DFT results

1. abstraction reaction TiCl4 + CH3 → TiCl3 + CH3Cl in the gas phase: ωB97M-V//ωB97X-D3(BJ) (remark: this method missed its lab check on transition metals' reaction enthalpies) reaction enthalpy at 298 K -9.1 kJ/mol, Gibbs energy of reaction at 100 °C and 1 bar -17.0 kJ/mol, Gibbs energy of reaction at 200 °C and 1 bar -18.4 kJ/mol, Gibbs energy of reaction at 300 °C and 1 bar -19.4 kJ/mol, Gibbs energy of reaction at 400 °C and 1 bar -20.3 kJ/mol
2. reaction MoBr4(g) + 2 chd(g) → Mo(s) + 2 C6H6(g) + 4 HBr(g), chd: 1,3-cyclohexadiene: CCSD(T) with measured sublimation enthalpies reaction enthalpy at 298 K -0.61 eV
3. 4H-SiC [P63mc], interstitial Mo, 4H polytype, neutral, averaged over directions: HSE06 (partly with r2SCAN force constants) + T-matrix and Boltzmann transport (remark: the same calculation in r2SCAN missed its lab check; from a small supercell, whose images affect the defect strongly) threshold defect concentration (lowering the lattice thermal conductivity at 300 K by 10%) 2.2e+18 cm⁻³, threshold defect concentration (lowering the lattice thermal conductivity at 300 K by 50%) 3.3e+19 cm⁻³
4. gas-phase ion-pair formation e⁻ + GeMe3(OSiH3) → GeMe2(OSiH3)⁺ + CH3⁻ + e⁻: PBE0-D3(BJ)//ωB97X-D3(BJ) (remark: not checked against measurements) thermochemical threshold energy at 0 K 9.90 eV
5. Ru(0001)-(2×2) with 0.25 ML of O in hcp sites, Cl atom (in Cl3MoO; bonded to Mo, and to Ru of the surface; one of 2 alike) of reacted MoOCl4 (split into Cl3MoO (on O and Ru) and Cl (on Ru)), 0.99 nm⁻² coverage: r2SCAN on r2SCAN+rVV10 geometries (remark: other products may be lower) Bader charge of Cl (ground state) -0.49 e, Bader charge of Cl (with the core hole, counting its charge) 0.01 e, adsorbate's gain of Bader electrons with the core hole (which overstates the charge transfer) 0.66, range of the initial-state Cl 2p3/2 shifts over the like atoms (highest less lowest) 0.06 eV
6. Al-doped polar orthorhombic HfO2 (Pca2₁) with Al on 6.25% of cation sites, compensating vacancies on 1.56% of O sites, and the dopants filling adjacent cation planes normal to b in turn, zero stress, Hf30Al2O63 supercell, homogeneous switching with the polar and spacer layers exchanging roles: DFT-PBEsol (remark: the same calculation in r2SCAN+rVV10 missed its lab check; another path to the same state is lower; real films switch at far lower fields) intrinsic coercive field from the path's steepest slope (forward) 13.2 MV/cm, intrinsic coercive field from the path's steepest slope (backward) 11.0 MV/cm
7. amorphous SiO2 with 4.1 OH per nm², reaction O-H* + Ru(EtCp)2 → O-Ru(EtCp)* + EtCpH (Ru(EtCp)2 = bis(ethylcyclopentadienyl)ruthenium) at a full inhibitor layer of CF3COOH (bound by CF3COOH + OH* → C2O2F3* + H2O; 3.4 per nm²), less one molecule per cell,, 1.45 nm² cell: r2SCAN+rVV10 (remark: an unconfirmed saddle; one patch of a glass that a learned potential made; the slab has a lower form) Bader charge of the reacting O atom at the transition state -1.46 e, Bader charge of the reacting H atom at the transition state 0.42 e, Bader charge of the reacting Ru atom at the transition state 0.78 e, Bader charge of the reacting C atom at the transition state -0.18 e
8. dissociative electron ionisation of an isolated NHCl2 molecule giving neutral NHCl, Cl⁺ and 2 outgoing electrons: B2GP-PLYP-D3(BJ)//ωB97X-D3(BJ) (remark: not checked against measurements) thermochemical threshold energy at 0 K 14.79 eV